With r²SCAN, we obtain for Y4Al2O9 (YAM) (P2_1/c) a wavenumber of the highest-lying longitudinal polar phonon of 916 1/cm.
With r²SCAN, we obtain for LiGeBO4 (I-4) a wavenumber of the highest-lying longitudinal polar phonon of 1095 1/cm.